TPSS predicts that Cd2Hg3SSeTe3 (Cm) (remark: doubtful: it includes the strain energy of another functional's geometry) has a formation energy referenced to the Cm phases of Cd5SSeTe3 and Hg5SSeTe3 of -3.134 meV atom⁻¹.